DFT results

diffusion of the pair of substitutional S and a vacancy on Cu sites along the coincidence interface of Al-terminated θ-CuAl2(001) with TiN(001), 1:4 lattice match, 0° rotation, strains of 0.3% and 0.3% in TiN by r²SCAN (remark: this method missed its lab check; an idealized interface; a path might leave an antisite behind; the defect's lowest form includes an antisite, and might come apart; a lower path may exist) -> migration barrier in the easiest direction minus the bulk's 0.37 eV, migration barrier in the easiest direction minus the bulk's, plus the segregation energy 0.13 eV
diffusion of the interstitial H along the coincidence interface of Al-terminated θ-CuAl2(001) with two sheets of graphene, matched at 3:20 surface cells, rotated by 15°, graphene strained by 3.5% and -0.4% by RPBE+D4 (remark: the same calculation in r2SCAN missed its lab check; an idealized interface; its electronic state is unsure; its dispersion energy is unsure; the path in the bulk is nearly flat, and its top is unsure) -> migration barrier in the easiest direction minus the bulk's 0.55 eV, migration barrier in the easiest direction minus the bulk's, plus the segregation energy 0.08 eV
diffusion of the Al self-interstitial along the coincidence interface of NiAl(110) with O-terminated α-quartz SiO2(0001), 15:8 lattice match, 30° rotation, strains of 2.9% and 0.8% in SiO2 by r²SCAN (remark: this method missed its lab check; an idealized interface; the defect's lowest form includes an antisite, and might come apart) -> migration barrier in the easiest direction minus the bulk's 1.23 eV, migration barrier in the easiest direction minus the bulk's, plus the segregation energy -5.15 eV